| Crystal | System | Functional | Remark | Mean interplanar spacing of cation planes 1 and 2 over both film surfaces, indexed from each surface inwards [Å] | Mean interplanar spacing of cation planes 2 and 3 over both film surfaces, indexed from each surface inwards [Å] | Mean interplanar spacing of cation planes 3 and 4 over both film surfaces, indexed from each surface inwards [Å] |
|---|---|---|---|---|---|---|
| substrate-free HfO2 film 6 cation layers thick, cut parallel to the (100) plane of the monoclinic P21/c crystal | 27 Å² surface cell, 1 × (one O swapped for 2 F) on each of the top and bottom faces | r²SCAN+rVV10 | not checked against measurements | 2.260 | 2.783 | 2.235 |